{"formula": "bare (110) face of tungsten", "case": "reaction [S]* + Si2Cl6 → Cl* + [S]Si(SiCl3)Cl2* at a full inhibitor layer of butanethiol (bound by BuSH → C4H9* + S* + ½ H2; 2.7 per nm²), slab cell with a surface area of 1.48 nm²", "xc": "r2SCAN+rVV10", "remark": "an unconfirmed saddle", "reacting Si-S distance at the transition state [angstrom]": 4.27, "reacting Si-Cl distance at the transition state [angstrom]": 2.49, "reacting Cl-W distance at the transition state [angstrom]": 2.46}